When a vacancy–Nb defect pair (VO–NbZr) in monoclinic zirconia in P2₁/c, No. 14 (charge 0, spin 1/2, on the O site with 4 Zr at a mean 2.21 Å, about C1 symmetry, nucleus: Zr with 7 O at 2.05 to 2.27 Å, 3.57 Å from the atom with the most spin) is calculated with HSE06 (remark: not checked against measurements), the quadrupole coupling eQVzz/h of ⁹¹Zr is -22.5 MHz and the field-gradient asymmetry η is 0.64.